Computed values

amorphous HfO2 with 6.7 OH per nm², GaCl3 adsorbed, 1.19 nm² cell by transition-state theory on ωB97M-V//r2SCAN+rVV10 (remark: not checked against measurements; includes a surface proton's move; one patch of a glass that a learned potential made) -> Ea(molecular desorption, 250 °C) in the Arrhenius rate law 2.23 eV, log10[k_des,mol (s⁻¹)] at 150 °C -9.2, log10[k_des,mol (s⁻¹)] at 250 °C -4.1, log10[k_des,mol (s⁻¹)] at 350 °C -0.7, log10[k_des,mol (s⁻¹)] at 450 °C 1.8
disordered RuO2 layer on Ru(0001), with 3.8 OH per nm² (a model of ruthenium's native oxide), trichloro(cyclopentadienyl)hafnium adsorbed, 1.57 nm² cell by transition-state theory on rev-vdW-DF2//r2SCAN+rVV10 (remark: not checked against measurements; a structure isn't fully relaxed; includes a change of the surface's moments; its electronic state is in doubt; one patch of a glass that a learned potential made) -> Ea(molecular desorption, 250 °C) in the Arrhenius rate law 1.48 eV, log10[k_des,mol (s⁻¹)] at 150 °C 1.3, log10[k_des,mol (s⁻¹)] at 250 °C 4.7, log10[k_des,mol (s⁻¹)] at 350 °C 7.0, log10[k_des,mol (s⁻¹)] at 450 °C 8.6
bare TiN(100) slab, Mo(CO)6 adsorbed on a full inhibitor layer of thiophene (bound by thiophene → C4H3S* + ½ H2; 3.9 per nm²), 1.78 nm² cell by transition-state theory on r2SCAN+rVV10 (remark: not checked against measurements; its electronic state is in doubt; with estimated vibrations) -> Ea(molecular desorption, 250 °C) in the Arrhenius rate law 0.51 eV, log10 of the pre-exponential factor for molecular desorption in s⁻¹ at 250 °C 16.4, log10[k_des,mol (s⁻¹)] at 150 °C 10.4, log10[k_des,mol (s⁻¹)] at 250 °C 11.6, log10[k_des,mol (s⁻¹)] at 350 °C 12.3
Ru(0001), with a quarter layer of O in hcp hollows (2×2), tricarbonyl(trimethylenemethane)ruthenium adsorbed on a full inhibitor layer of (dimethylamino)trimethylsilane (bound by SiMe3(NMe2) → SiC3H9* + C2H6N*; 1.1 per nm²), less one molecule per cell,, 1.76 nm² cell by transition-state theory on r2SCAN+rVV10 (remark: not checked against measurements; with estimated vibrations) -> Ea(molecular desorption, 250 °C) in the Arrhenius rate law 3.04 eV, log10 of the pre-exponential factor for molecular desorption in s⁻¹ at 250 °C 20.7, log10[k_des,mol (s⁻¹)] at 150 °C -15.5, log10[k_des,mol (s⁻¹)] at 250 °C -8.6, log10[k_des,mol (s⁻¹)] at 350 °C -3.9
amorphous SiO2 surface with an OH density of 4.1 nm⁻², RuO4 adsorbed on a full inhibitor layer of (dimethylamino)dimethyl(octyl)silane (bound by SiMe2(nOct)(NMe2) + H* → SiC10H23* + C2H7N; 2.8 per nm²), 1.45 nm² cell by transition-state theory on rev-vdW-DF2//r2SCAN+rVV10 (remark: not checked against measurements; one patch of a glass that a learned potential made; the slab has a lower form; with estimated vibrations) -> Ea(molecular desorption, 250 °C) in the Arrhenius rate law 0.37 eV, log10[k_des,mol (s⁻¹)] at 150 °C 11.0, log10[k_des,mol (s⁻¹)] at 250 °C 11.8, log10[k_des,mol (s⁻¹)] at 350 °C 12.4
amorphous MoO3 with 4.1 OH per nm² (a model of molybdenum's native oxide), bis(ethylcyclopentadienyl)ruthenium adsorbed on a full inhibitor layer of butylphosphonic acid (bound by BuPO3H2 + OH* → PC4H10O3* + H2O; 3.4 per nm²), 1.46 nm² cell by transition-state theory on r2SCAN+rVV10 (remark: not checked against measurements; one patch of a glass that a learned potential made; with estimated vibrations) -> Ea(molecular desorption, 250 °C) in the Arrhenius rate law 0.54 eV, log10 of the pre-exponential factor for molecular desorption in s⁻¹ at 250 °C 18.2, log10[k_des,mol (s⁻¹)] at 150 °C 11.8, log10[k_des,mol (s⁻¹)] at 250 °C 13.0
clean W(110) surface, tetrakis(dimethylamido)hafnium adsorbed on a full inhibitor layer of 1-hexene (bound by BuCHCH2 → C6H11* + ½ H2; 3.4 per nm²), 1.48 nm² cell by transition-state theory on optB88-vdW//r2SCAN+rVV10 (remark: not checked against measurements; with estimated vibrations) -> Ea(molecular desorption, 250 °C) in the Arrhenius rate law 1.03 eV, log10[k_des,mol (s⁻¹)] at 150 °C 6.8, log10[k_des,mol (s⁻¹)] at 250 °C 9.2, log10[k_des,mol (s⁻¹)] at 350 °C 10.8
amorphous Al2O3 surface with an OH density of 7.2 nm⁻², bis(2,4-dimethylpentadienyl)ruthenium adsorbed, 2.22 nm² cell by transition-state theory on optB88-vdW//r2SCAN+rVV10 (remark: not checked against measurements; one patch of a glass that a learned potential made; the slab has a lower form) -> Ea(molecular desorption, 250 °C) in the Arrhenius rate law 1.19 eV, log10[k_des,mol (s⁻¹)] at 150 °C 3.6, log10[k_des,mol (s⁻¹)] at 250 °C 6.4, log10[k_des,mol (s⁻¹)] at 350 °C 8.2, log10[k_des,mol (s⁻¹)] at 450 °C 9.5
clean Mo(110) surface, MoF6 adsorbed on a full inhibitor layer of butanal (bound by butanal → C4H7O* + ½ H2; 5.9 per nm²), less one molecule per cell,, 1.54 nm² cell by transition-state theory on rev-vdW-DF2//r2SCAN+rVV10 (remark: not checked against measurements; it binds more strongly between the inhibitors; the adsorbed precursor is ionized, so this holds only at about one per cell; with estimated vibrations) -> Ea(molecular desorption, 400 °C) in the Arrhenius rate law 1.27 eV, log10[k_des,mol (s⁻¹)] at 250 °C 3.1, log10[k_des,mol (s⁻¹)] at 400 °C 5.8, log10[k_des,mol (s⁻¹)] at 550 °C 7.5
β-Si3N4(0001) with 6.0 OH and 6.0 NH per nm², carrying the product of O-H* + RuCp2 → O-Ru(C5H5)* + CpH, H2 adsorbed, 1.50 nm² cell by transition-state theory on optB88-vdW//r2SCAN+rVV10 (remark: not checked against measurements; the slab has a lower form) -> Ea(molecular desorption, 250 °C) in the Arrhenius rate law 0.35 eV, log10[k_des,mol (s⁻¹)] at 150 °C 11.1, log10[k_des,mol (s⁻¹)] at 250 °C 11.9, log10[k_des,mol (s⁻¹)] at 350 °C 12.4, log10[k_des,mol (s⁻¹)] at 450 °C 12.8
clean Cu(111) surface, tricarbonyl(trimethylenemethane)ruthenium adsorbed on a full inhibitor layer of 1-hexene (bound by BuCHCH2 → C6H11* + ½ H2; 2.7 per nm²), 1.48 nm² cell by transition-state theory on r2SCAN+rVV10 (remark: not checked against measurements; with estimated vibrations) -> Ea(molecular desorption, 250 °C) in the Arrhenius rate law 0.64 eV, log10 of the pre-exponential factor for molecular desorption in s⁻¹ at 250 °C 17.6, log10[k_des,mol (s⁻¹)] at 150 °C 9.9, log10[k_des,mol (s⁻¹)] at 250 °C 11.4, log10[k_des,mol (s⁻¹)] at 350 °C 12.4
bare cubic TaN(100), distorted, 3-hexyne adsorbed, 1.54 nm² cell by transition-state theory on r2SCAN+rVV10 (remark: not checked against measurements; a structure isn't fully relaxed; the ideal slab's distortion is peculiar to this cell) -> Ea(molecular desorption, 250 °C) in the Arrhenius rate law 2.41 eV, log10 of the pre-exponential factor for molecular desorption in s⁻¹ at 250 °C 18.2, log10[k_des,mol (s⁻¹)] at 150 °C -10.6, log10[k_des,mol (s⁻¹)] at 250 °C -5.0, log10[k_des,mol (s⁻¹)] at 350 °C -1.3, log10[k_des,mol (s⁻¹)] at 450 °C 1.3